Computed values

Crystal & Symmetry & Functional & Shear modulus [GPa] & Young's modulus [GPa] \\
\hline
Mn$_5$N$_3$ & I4/mmm & DFT (r2SCAN) & 93 & 226 \\
Ta$_3$AlC$_2$ & R3m & DFT (r2SCAN) & 169 & 410 \\
lithium lutetium fluoride & P4/nbm & DFT (r2SCAN) & 27 & 74 \\
ScTeI & Pmmn & r²SCAN+D4 & 16 & 38 \\
CuZnO2 & C2 & r²SCAN+U & 48 & 129 \\
NaCaI$_3$ & Fddd & DFT (r2SCAN) & 7 & 18 \\
Ba$_5$In$_2$Se$_8$ & Fmm2 & DFT (r2SCAN) & 16 & 40 \\
neodymium oxytungstate & P2$_1$2$_1$2$_1$ & r²SCAN+U & 41 & 110 \\